Simulation summary

Within DFT-r2SCAN, Bi4La4BaTe (I4/mmm) is found to have a net magnetic moment of 0.0 μB per atom.